Calculated properties

Formula; Symmetry; System; Functional; Remark; Result; measured
orthorhombic Ge2N2O; #36; (010) surface plane, 5.8 Å film; HSE06@PBE; -; calculated band gap E_g 2.72 eV; -
alpha-SnSe; Pnma; sheet, 1 layer; rev-vdW-DF2; -; direction-averaged hole mass m_h (harmonic mean) 0.125 m₀; -
rhombohedral NiFe; #166; -; PBE; doubtful: it includes the strain energy of another functional's geometry; formation energy 0.02 eV per atom; -
orthorhombic BaCO3; #62; (001) surface plane, 4.4 Å film; HSE06@PBE; -; CBM depth below vacuum 0.82 eV; -
InGaS2; P-3m1; sheet, 2 layers; PBEsol+D3; -; calculated minimum direct band gap 1.581 eV; -
monoclinic ordered SnS1.25Te0.75; #8; neutral point defect Te_Sn (site 1 of 3), 24-atom cell; r2SCAN; -; density of electronic states g(E) within roughly 0.4 eV on either side of the Fermi level 0.168 states/eV per atom; -
rhombohedral GeBi2Te4; #160; freestanding sheet, 1 layer; r²SCAN+rVV10; -; calculated band gap E_g 0.53 eV; bulk GeBi2Te4 (R-3m): band gap = 0.18 eV
orthorhombic Li2AgAlN2; #31; (100) surface plane, 6.4 Å film; HSE06@PBE; doubtful: the cells may differ in a second way, such as a distortion that only some of them made, so their differences needn't come from the stated change; CBM depth below vacuum 1.65 eV; -
orthorhombic MgAlB4; #71; point defect Cd_Al, 1 in 4; MACE-MPA-0 (machine-learned potential); -; substitution energy 2.46 eV; -
beta-Ge3N4; -; point defect C_N (site 1 of 2), 6.25% C; HSE06@PBE; doubtful; calculated maximum bandgap in the neighbourhood of the Fermi energy 2.043 eV; -
wurtzite BP; -; -; r2SCAN; doubtful; "average electronic part of the relative permittivity 8.671; isotropically averaged refractive index n(λ → ∞) 2.945"; BP (F-43m): electronic permittivity = 7.8 (300 K), refractive index = 3.25 (at 589 nm)
trigonal NbWSe2Te2; #156; point defect Br_Te (site 1 of 4), 1 in 12; PBE; doubtful: the average over energy may be far from the value at the Fermi level itself, and can even change the other way; density of electronic states g(E) within roughly 0.4 eV on either side of the Fermi level 0.485 states/eV per atom; -
chalcopyrite CuAlTe2; -; (110) surface plane, 4.3 Å film; PBEsol+D3; -; valence band maximum below the vacuum level 5.48 eV; -
alpha-potassium bifluoride; -; rubidium dopant on a potassium site, 1-in-8 replacement; r²SCANh; -; "calculated maximum bandgap in the neighbourhood of the Fermi energy 9.015 eV; calculated E_gap (HOMO-LUMO) 9.015 eV"; -
tetragonal ZnTe; #119; point defect Cl_Te, under +1.2% of biaxial strain in the (001) plane, 25% Cl; PBE; -; "a-axis length 4.423 Å; mean distance between the dopant and its 4 nearest neighbours 2.672 Å; ΔV_atom/V_atom -0.091 %"; -
hexagonal ordered Ba0.75Ca0.25; #194; neutral point defect C_i, 24-atom cell, Ca-rich; r2SCAN; -; ΔE_f 0.98 eV; -
cubic IrS2; #205; point defect Ru_Ir, 1 in 8; MACE-MPA-0 (machine-learned potential); -; substitution energy -0.66 eV; -
monoclinic Li4Cd2SnGeS8; #6; -; r2SCAN; -; "average electronic part of the relative permittivity 4.621; isotropically averaged refractive index n(λ → ∞) 2.150"; -
trigonal CaZn2Sb2; #164; neutral point defect v_Sb, 30-atom cell, from the pure elements; PBE; -; ΔE_f 1.99 eV; -
rhombohedral Al4C3; #166; point defect N_C (5-fold site), 1 in 12; PBEsol; doubtful; "net spin magnetic moment per cell 0.000 μ_B; maximum spin magnetic moment on a single atom 0.000 μ_B"; -
LaY2LuO6; P3m1; -; PBE; -; "a-axis length 3.718 Å; lattice parameter c 11.86 Å"; -
monoclinic BaSrCa4F12; #12; -; LDA; -; formation energy -4.18 eV per atom; -
Ru2CoCuAl2; Cmmm; (100) surface, 6.2 Å film; r2SCAN; doubtful: it includes the strain energy of another functional's geometry; surface energy 2.29 J m-2; -
monoclinic MoReSe4; #8; -; LDA; -; density of electronic states g(E) within roughly 0.2 eV on either side of the Fermi level 0.409 states/eV per atom; -